monoclinic La2PtZnIn [P21/m] was studied in r2SCAN meta-GGA, where its modulus of rigidity equals 26.2 GPa, its tensile modulus equals 68.4 GPa, its Poisson's ratio equals 0.31, its calculated density equals 8.33 g/cm^3, its bulk modulus of elasticity equals 57.4 GPa and its universal anisotropy index A^U equals 0.40. tetragonal Ru5Sn7 [I4mm] was studied in r2SCAN meta-GGA, where its modulus of rigidity equals 56.7 GPa, its tensile modulus equals 150 GPa, its Poisson's ratio equals 0.33, its calculated density equals 9.45 g/cm^3, its bulk modulus of elasticity equals 142 GPa and its universal anisotropy index A^U equals 0.12. Within r2SCAN meta-GGA, orthorhombic Sr2PdGe [Amm2] is found to have a modulus of rigidity of 15.1 GPa, a tensile modulus of 40.2 GPa, a Poisson's ratio of 0.33, a calculated density of 5.07 g/cm^3, a bulk modulus of elasticity of 40.0 GPa and a universal anisotropy index A^U of 0.90. CaSiTeO6 [P312] was studied in r2SCAN meta-GGA, where its modulus of rigidity equals 70.9 GPa, its tensile modulus equals 180 GPa, its Poisson's ratio equals 0.27, its calculated density equals 4.55 g/cm^3, its bulk modulus of elasticity equals 117 GPa and its universal anisotropy index A^U equals 1.2. Within r2SCAN meta-GGA, NiCu8 [I4/mmm] is found to have a modulus of rigidity of 62.8 GPa, a tensile modulus of 168 GPa, a Poisson's ratio of 0.34, a calculated density of 9.26 g/cm^3, a bulk modulus of elasticity of 171 GPa and a universal anisotropy index A^U of 1.8. monoclinic Ba2LaInSe4 [P2/m] was studied in r2SCAN+rVV10, where its modulus of rigidity equals 21.7 GPa, its tensile modulus equals 55.4 GPa, its Poisson's ratio equals 0.28, its calculated density equals 5.29 g/cm^3, its bulk modulus of elasticity equals 41.6 GPa and its universal anisotropy index A^U equals 1.5. orthorhombic CuZn2Al [Pmmn] was studied in r2SCAN meta-GGA, where its modulus of rigidity equals 56.2 GPa, its tensile modulus equals 143 GPa, its Poisson's ratio equals 0.28, its calculated density equals 6.76 g/cm^3, its bulk modulus of elasticity equals 102 GPa and its universal anisotropy index A^U equals 1.0. Within r2SCAN+rVV10, triclinic AgGa(IO3)4 [P-1] is found to have a modulus of rigidity of 25.3 GPa, a tensile modulus of 63.9 GPa, a Poisson's ratio of 0.27, a calculated density of 5.73 g/cm^3, a bulk modulus of elasticity of 43.5 GPa and a universal anisotropy index A^U of 0.85. monoclinic (NH4)2PdCl6 (ammonium hexachloropalladate) [P21/c] was studied in r2SCAN+rVV10, where its modulus of rigidity equals 10.4 GPa, its tensile modulus equals 26.5 GPa, its Poisson's ratio equals 0.28, its calculated density equals 2.57 g/cm^3, its bulk modulus of elasticity equals 19.8 GPa and its universal anisotropy index A^U equals 0.57. Experiment gives (NH4)2PdCl6 (I1_1 cubic, Fm-3m) a density of 2.418 g/cm³. trigonal ordered Zr0.5Ti1.5C [P-3m1] was studied in r2SCAN meta-GGA, where its modulus of rigidity equals 51.9 GPa, its tensile modulus equals 138 GPa, its Poisson's ratio equals 0.33, its calculated density equals 4.99 g/cm^3, its bulk modulus of elasticity equals 131 GPa and its universal anisotropy index A^U equals 15. Within r2SCAN meta-GGA, hexagonal ordered Hf0.5Zr0.5P [P63mc] is found to have a modulus of rigidity of 88.1 GPa, a tensile modulus of 220 GPa, a Poisson's ratio of 0.25, a calculated density of 7.51 g/cm^3, a bulk modulus of elasticity of 146 GPa and a universal anisotropy index A^U of 0.61. Within r2SCAN meta-GGA, tetragonal Ti2Ni2Al [P42/mnm] is found to have a modulus of rigidity of 65.4 GPa, a tensile modulus of 173 GPa, a Poisson's ratio of 0.32, a calculated density of 5.79 g/cm^3, a bulk modulus of elasticity of 163 GPa and a universal anisotropy index A^U of 0.10. orthorhombic La2Ni2Ir [Immm] was studied in r2SCAN meta-GGA, where its modulus of rigidity equals 15.6 GPa, its tensile modulus equals 44.6 GPa, its Poisson's ratio equals 0.43, its calculated density equals 9.91 g/cm^3, its bulk modulus of elasticity equals 98.5 GPa and its universal anisotropy index A^U equals 12. Within r2SCAN meta-GGA, hexagonal Sr2NiPdP2 [P-6m2] is found to have a modulus of rigidity of 39.6 GPa, a tensile modulus of 102 GPa, a Poisson's ratio of 0.29, a calculated density of 5.29 g/cm^3, a bulk modulus of elasticity of 79.9 GPa and a universal anisotropy index A^U of 0.16. Within r2SCAN meta-GGA, tetragonal SrIr3Ga4 [P4/mmm] is found to have a modulus of rigidity of 36.6 GPa, a tensile modulus of 101 GPa, a Poisson's ratio of 0.38, a calculated density of 10.6 g/cm^3, a bulk modulus of elasticity of 134 GPa and a universal anisotropy index A^U of 0.43. tetragonal V2CuSn [P4/mmm] was studied in r2SCAN meta-GGA, where its modulus of rigidity equals 42.4 GPa, its tensile modulus equals 114 GPa, its Poisson's ratio equals 0.34, its calculated density equals 7.72 g/cm^3, its bulk modulus of elasticity equals 119 GPa and its universal anisotropy index A^U equals 36. rhombohedral PrMg2Ni9 [R-3m] was studied in r2SCAN meta-GGA, where its modulus of rigidity equals 67.5 GPa, its tensile modulus equals 175 GPa, its Poisson's ratio equals 0.30, its calculated density equals 7.45 g/cm^3, its bulk modulus of elasticity equals 143 GPa and its universal anisotropy index A^U equals 0.21. Within r2SCAN meta-GGA, orthorhombic Cs4Mg3F10 [Cmce] is found to have a modulus of rigidity of 18.5 GPa, a tensile modulus of 48.1 GPa, a Poisson's ratio of 0.30, a calculated density of 4.34 g/cm^3, a bulk modulus of elasticity of 39.5 GPa and a universal anisotropy index A^U of 0.09. Fe3Ni8 [C2/m] was studied in r2SCAN meta-GGA, where its modulus of rigidity equals 95.7 GPa, its tensile modulus equals 249 GPa, its Poisson's ratio equals 0.30, its calculated density equals 8.85 g/cm^3, its bulk modulus of elasticity equals 208 GPa and its universal anisotropy index A^U equals 1.1. Within r2SCAN meta-GGA, ScMnGa [Imma] is found to have a modulus of rigidity of 62.0 GPa, a tensile modulus of 149 GPa, a Poisson's ratio of 0.20, a calculated density of 5.48 g/cm^3, a bulk modulus of elasticity of 82.7 GPa and a universal anisotropy index A^U of 0.02. Within r2SCAN+rVV10, orthorhombic SrBr2 (strontium bromide) [Pnma] is found to have a modulus of rigidity of 10.9 GPa, a tensile modulus of 28.2 GPa, a Poisson's ratio of 0.30, a calculated density of 4.02 g/cm^3, a bulk modulus of elasticity of 23.0 GPa and a universal anisotropy index A^U of 0.19. In experiments on SrBr2 (tetragonal, P4/n), the density is 4.216 g/cm³ (298 K). hexagonal Zr4ZnGaN2 [P-6m2] was studied in r2SCAN meta-GGA, where its modulus of rigidity equals 90.3 GPa, its tensile modulus equals 225 GPa, its Poisson's ratio equals 0.24, its calculated density equals 6.77 g/cm^3, its bulk modulus of elasticity equals 146 GPa and its universal anisotropy index A^U equals 0.09. FeOSe [P21/c] was studied in r2SCAN meta-GGA, where its modulus of rigidity equals 43.3 GPa, its tensile modulus equals 112 GPa, its Poisson's ratio equals 0.30, its calculated density equals 5.87 g/cm^3, its bulk modulus of elasticity equals 89.2 GPa and its universal anisotropy index A^U equals 0.45. Within r2SCAN meta-GGA, ScZrB24 [R-3m] is found to have a modulus of rigidity of 210 GPa, a tensile modulus of 484 GPa, a Poisson's ratio of 0.15, a calculated density of 3.25 g/cm^3, a bulk modulus of elasticity of 232 GPa and a universal anisotropy index A^U of 0.36.